At the HSE06 level, V_O + 2H near the Al2O3/4H-SiC(0001) interface (0.8 Å into a-Al2O3 from interface 1, Al2O3/4H-SiC(0001) (Si face)) (remark: one site in one model; a lower structure may be missing; not checked against measurements) shows a binding energy (positive if bound) relative to 2 separate atoms of interstitial H 4.6 Å into the amorphous Al2O3 (Fermi level at the VBM of 4H-SiC) of 0.75 eV.